According to DFT (r2SCAN), Sr2SnO(PO4)2 in No. 15 (at 600 K) has a wavenumber below which vibrational modes carry 50% of the heat current of 79 cm-1 and a wavenumber below which vibrational modes carry 90% of the heat current of 575 cm-1.

According to DFT (r2SCAN), CsUO3F in No. 11 (at 300 K) has a third-order force as a percentage of the second-order force for classical thermal displacements of 16, a percentage of the inverse lifetime of heat-carrying phonons due to four-phonon collisions of 13 and a percentage contribution of tunneling to thermal conductivity of 14.

At the r2SCAN with spin–orbit coupling level, electrons as charge carriers in La2PtO4 in No. 64 (remark: The undoped crystal's own electrons and holes change the coefficient by 10 μV/K or more up to 10¹⁸ per cm³ at 600 K and up to 10¹⁹ at 900 K, and the second set's often at heavier doping and lower temperature too. Those values hang on the gap, and on giving electrons and holes the same relaxation time. r2SCAN usually makes a gap too narrow. HSE06 gives these bands a gap of 1.76 eV) shows a thermopower at 600 K for a doping level of 1e+18 cm⁻³ of -524 μV/K, a thermopower at 600 K for a doping level of 1e+19 cm⁻³ of -509 μV/K, a thermopower at 600 K for a doping level of 1e+20 cm⁻³ of -312 μV/K and a thermopower at 600 K for a doping level of 1e+21 cm⁻³ of -103 μV/K.

At the PBEsol with spin–orbit coupling level, ordered Hf0.25Ti0.75N in No. 221 shows a maximum phonon energy of 90 meV.

At the r2SCAN+U level, Ba3Zr2MoO9 in No. 12 shows a nearest-neighbour Mo–O distance of 2.02 Å, a nearest-neighbour Zr–O distance of 2.07 Å and a nearest-neighbour Ba–O distance of 2.89 Å.

At the r2SCAN+rVV10 level, ordered Mg0.5Hg0.5Te in No. 122 shows a volume per atom of 34.0 Å^3/atom.

According to r2SCAN and r2SCAN+rVV10, NaSnN in P63mc has an electronic contribution to the dielectric constant of 7.35, an ionic part of the relative permittivity of 4.69, a real part of the refractive index of 2.71, a birefringence Δn of 0.587, an optical reflectivity at photon energies below Eg of 0.213 and an αe of 8.36 Å³ per formula unit.

At the DFT (r2SCAN) level, Ag2CdGeS4 in No. 33 shows a frequency of the most intense IR-active phonon of 365 cm-1, a maximum IR mode intensity of 299 km/mol, a total IR intensity of 1940 km/mol and a maximum polar LO phonon wavenumber of 399 cm-1.

According to HSE06 with spin–orbit coupling, p-type carriers in Li2GeO3 (lithium metagermanate) in No. 36 has a thermopower at 900 K for a doping level of 1e+18 cm⁻³ of 889 μV/K, a thermopower at 900 K for a doping level of 1e+19 cm⁻³ of 690 μV/K, a thermopower at 900 K for a doping level of 1e+20 cm⁻³ of 492 μV/K and a thermopower at 900 K for a doping level of 1e+21 cm⁻³ of 294 μV/K.

According to r2SCAN+U and HSE06, CaTiF5 in No. 15 has an electronic contribution to the dielectric constant of 2.09, an ionic part of the relative permittivity of 4.55, a real part of the refractive index of 1.44, a birefringence Δn of 0.025, an optical reflectivity at photon energies below Eg of 0.033 and an αe of 6.64 Å³ per formula unit.

At the DFT (r2SCAN) level, MgZn2P2 in P-3m1 (at 300 K) shows a lattice thermal conductivity κL of 3.4 W m⁻¹ K⁻¹, an isotopically pure lattice thermal conductivity of 3.5 W m⁻¹ K⁻¹, a lattice thermal conductivity of a polycrystal with 100 nm grains of 2.5 W m⁻¹ K⁻¹, a phononic thermal diffusivity of 1.5 mm²/s, a constant-volume heat capacity of 2.21 MJ/(m³ K) and an anharmonic phonon linewidth as a percentage of phonon frequency (weighted by heat capacity) of 4.6.

At the DFT (r2SCAN) level, GdAlO3 in R-3c (at 600 K) shows a κL ∥ a (within one 100 nm grain) of 2.9 W m⁻¹ K⁻¹, a lattice thermal conductivity along the b axis within a single 100 nm grain of 2.9 W m⁻¹ K⁻¹ and an intragranular κ_lat along the c axis (grain size 100 nm) of 3.8 W m⁻¹ K⁻¹.

According to DFT (r2SCAN), Gd2S3-type Y2O3 in Pnma has a frequency of the most intense IR-active phonon of 305 cm-1, a maximum IR mode intensity of 1340 km/mol, a total IR intensity of 4452 km/mol and a maximum polar LO phonon wavenumber of 637 cm-1.

According to DFT (r2SCAN), AcTiAsO2 in Cmcm (at 600 K) has a third-order force as a percentage of the second-order force for classical thermal displacements of 24, a percentage of the inverse lifetime of heat-carrying phonons due to four-phonon collisions of 26 and a percentage contribution of tunneling to thermal conductivity of 14.

According to DFT (r2SCAN), CaAgF4 in No. 140 has a volume per atom of 13.7 Å^3/atom.

At the r2SCAN+rVV10 level, Nb2S9 in No. 2 (at 300 K) shows a κL ∥ a (within one 100 nm grain) of 1.9 W m⁻¹ K⁻¹, a lattice thermal conductivity along the b axis within a single 100 nm grain of 1.5 W m⁻¹ K⁻¹ and an intragranular κ_lat along the c axis (grain size 100 nm) of 1.6 W m⁻¹ K⁻¹.